InGa2Al3As4P2 [P1] by DFT-PBE (remark: doubtful: it includes the strain energy of another functional's geometry) -> mixing enthalpy with respect to P1 InGa2Al3As6 and P1 InGa2Al3P6 9.562 meV per atom
In2Ga4Al6As3P9 [P1, #1] by DFT-PBE (remark: doubtful: it includes the strain energy of another functional's geometry) -> mixing enthalpy with respect to P1 InGa2Al3As6 and P1 InGa2Al3P6 4.624 meV per atom
InGa2Al3As3P3 [P1, #1] by HSEsol (remark: doubtful: it includes the strain energy of another functional's geometry) -> mixing enthalpy with respect to P1 InGa2Al3As6 and P1 InGa2Al3P6 6.561 meV per atom